Calculated properties

Formula & Space group & Theory & Calculated minimum direct band gap [eV] \\
\hline
TlLiF$_4$ & I4$_1$/a & HSE06 & 4.95 \\
Hg$_2$CuTlO$_4$ & I4/m & HSE06 & 2.16 \\